DFT results

r2SCAN meta-GGA gives Pd2Pt2Al (I4/mmm) (+2% uniaxial strain along [100]) a V/N of 14.8 Å^3/atom.
HSEsol predicts that hexagonal Pd5Cu (P-62m) has an electronic density of states near the Fermi level (within about 0.2 eV) of 1.222 states/eV per atom.
PET-OMAD-S (machine-learned potential) predicts that rhombohedral Pt4Ag3 (R3) has a V/N of 15.6 Å^3/atom.
SevenNet-0 (machine-learned potential) gives Cs2BaCd2S4 (C2/m) a bulk modulus B0 of 23 GPa.
PBEsol+DMFT gives tetragonal V8Ag (I4/mmm) a largest lasting magnetic moment of any d shell in the paramagnetic regime of 0.268 μB, a maximum equal-time d-shell moment of 1.939 μB and a m*/m_band of 1.328.
r2SCAN meta-GGA predicts that cubic Mn6FeGaC2 (Fm-3m) has a calculated energy gap of 0.00 eV.
SevenNet-l3i5 (machine-learned potential) gives orthorhombic Cu2NiAl2B2 (Cmmm) a bulk modulus B0 of 153 GPa.
PBE0 predicts that monoclinic HfTi3O8 (Cm) (under biaxial strain of -1% in the (100) plane) has a calculated min. direct gap of 4.845 eV.
MS-B86bl gives hexagonal CePd2Zn3 (P6/mmm) (constrained to the CeFe2Zn3 lattice) an electronic density of states near the Fermi level (within about 0.4 eV) of 1.167 states/eV per atom, a spin polarisation in the vicinity of the Fermi level of 44.57 % and a maximum site-projected spin moment of 0.569 μB.
DFT (PBEsol) predicts that monoclinic Pb2Cd2ZnSe5 (Cm) has a V/N of 29.7 Å^3/atom.
WC gives tetragonal Y2BiO2 (I4/mmm) an electronic density of states near the Fermi level (within about 0.2 eV) of 0.121 states/eV per atom.
AM05 gives cubic monocalcium silicate perovskite (Pm-3m) (at a pressure of 6 GPa) a harmonic mean of the directional hole effective masses of 0.837 m₀.